DFT results

Ho3Pt4Al7 (C2/m) / r2SCAN / imaginary part of the interband dielectric function averaged over 800–2500 nm 45.9 / ⟨σ_abs⟩/V over the 700–1350 nm band for a small sphere in H₂O 4.5 μm² per μm³ / ⟨σ_abs⟩/V over the 400–700 nm band for a small sphere in H₂O 19.8 μm² per μm³
Fe5Ni4 (I4/mmm) / r2SCAN / imaginary part of the interband dielectric function averaged over 800–2500 nm 28.8 / ⟨σ_abs⟩/V over the 700–1350 nm band for a small sphere in H₂O 4.5 μm² per μm³ / ⟨σ_abs⟩/V over the 400–700 nm band for a small sphere in H₂O 13.1 μm² per μm³
MnB4 (Pnnm) / r2SCAN / imaginary part of the interband dielectric function averaged over 800–2500 nm 13.4 / ⟨σ_abs⟩/V over the 700–1350 nm band for a small sphere in H₂O 4.1 μm² per μm³ / ⟨σ_abs⟩/V over the 400–700 nm band for a small sphere in H₂O 7.9 μm² per μm³
Zr5Al3C (P63/mcm) / r2SCAN / imaginary part of the interband dielectric function averaged over 800–2500 nm 31.0 / ⟨σ_abs⟩/V over the 700–1350 nm band for a small sphere in H₂O 5.0 μm² per μm³ / ⟨σ_abs⟩/V over the 400–700 nm band for a small sphere in H₂O 16.6 μm² per μm³